DFT results

compound & case & functional & remark & NQCC C_Q for ¹⁷O [MHz] \\
\hline
amorphous 1:4:1 indium-gallium-zinc oxide & O atom (bonded to 1 In and 2 Ga; 3.83 Å from the defect) at interstitial H (charge -1; as H on metal; nearest metals Ga at 1.6 Å, Ga at 2.1 Å, In at 3.1 Å, Ga at 3.3 Å and Ga at 3.4 Å) & HSE06 on r2SCAN geometries & such values missed their lab check; a learned potential made the glass; usually not the lowest form at this charge; includes a lasting rearrangement of the glass & 6.45 \\